First-principles data

We ran HSE06 on InGa2N2As (Imm2, #44) and found that its bulk modulus B0 is 122 GPa.
When YSi2Ge2 (P-3m1, #164) is calculated with PBEsol+SOC, the density of states N(E) averaged over approximately EF ± 0.2 eV is 0.537 states/eV per atom.
When Ti3Pb (P6_3/mmc, #194) is calculated with LDA, the heat of formation is -0.2 eV atom⁻¹.
When GaSb3SeTe5 (Pm, #6) is calculated with r2SCAN+D3(BJ), the computed bandgap energy is 0.0 eV.